DFT results

We ran PET-OMAD-S (machine-learned potential) on CdZn5O6 in Cm, No. 8 (biaxially strained by -1.2% in the (100) plane) and found that its strain energy is 2.298 meV/atom and its mean in-plane stress (negative in compression) is -2.450 GPa.